Simulation summary

Tl<sub>2</sub>Mo<sub>2</sub>TeO<sub>9</sub> (space group P2<sub>1</sub>/c) was studied in HSE06, where its theoretical least direct gap equals 3.24 eV.